Simulation summary

TaMoGe2Si2, (100) thin film, about 8 Å thick (on the ordered crystal's own axes), with Ti for the outermost Ge; SCAN; work function: 3.42 eV
WSiC2 (11-20) (space group R3m, rhombohedral), 4.7 Å film; DFT (PBEsol); work function: 4.54 eV
BiTaS4 (space group Cm, monoclinic), atomically thin sheet, 2 layers; DFT (PBE) (remark: doubtful: the cells may differ in a second way, such as a distortion that only some of them made, so their differences needn't come from the stated change); work function: 6.17 eV
TiSi (0 1 0) (space group Cmmm, orthorhombic), 10.5 Å film; AM05; work function: 3.35 eV
tetragonal LaC2 (0 0 1) (space group I4/mmm, tetragonal), 6.6 Å film; DFT (PBE); work function: 3.98 eV
Li, (110) film, about 11 Å thick, with Mg for the outermost Li; DFT (PBEsol); work function: 3.57 eV
RhCo (10-10) (space group R-3m, rhombohedral), 5.3 Å film; DFT (PBEsol); work function: 4.77 eV
W3Mo2 (0 0 1) (space group C2/m, monoclinic), 14.9 Å film; PW91; work function: 3.88 eV
CoB, (010) thin film, about 11 Å thick, with Al for the outermost B; DFT (PBE); work function: 2.88 eV
CoFe (0 1 0) (space group Cmmm, orthorhombic), 8.1 Å film; RPBE; work function: 4.51 eV
HfTaS2Te2 (space group P2/m, monoclinic), atomically thin sheet, 3 layers; r²SCAN+rVV10; work function: 4.70 eV
NaTl, (110) thin film, about 8 Å thick, with Pb for the outermost Na; DFT (PBE); work function: 3.75 eV
VTaC2 (1 1 0) (space group P4/mmm, tetragonal), 6.5 Å film; DFT (PBEsol); work function: 3.83 eV
AuCuSn2 (space group P-3m1), (10-10) surface, 14.7 Å film; r²SCAN+rVV10+SOC; work function: 4.47 eV
Ni (0 0 1), 7.0 Å film; vdW-DF-cx; work function: 5.06 eV; vs lab value: work function = 5.22 eV ((001) face)
Zr2SiGe (0 1 0) (space group P21/m, monoclinic), 7.7 Å film; DFT (PBEsol); work function: 3.60 eV
orthorhombic PtSi (1 0 0), 11.2 Å film; optB88-vdW; work function: 5.04 eV; vs lab value: PtSi (Pnma): work function = 4.97 eV
VNbO4 (1 1 0) (space group I41md, tetragonal), 9.4 Å film; DFT (PBE); work function: 5.31 eV
HfTiGe2Si2 (space group C2), (100) surface, 8.7 Å film; DFT (PBE); work function: 4.07 eV
Hf2Ta3C5 (1 1 0) (space group I4/mmm, tetragonal), 4.5 Å film; DFT (PBE); work function: 3.13 eV
CoNiAl2 (space group Pmma), (100) surface, 4.0 Å film; DFT (r2SCAN); work function: 4.75 eV
RuNbO4 (1 0 0) (space group Cmmm, orthorhombic), 13.0 Å film; DFT (PBEsol); work function: 4.89 eV
tetragonal AgO (0 0 1), 6.9 Å film; DFT (PBEsol); work function: 4.57 eV
Ta, (001) thin film, about 10 Å thick; DFT (PBEsol); work function: 3.87 eV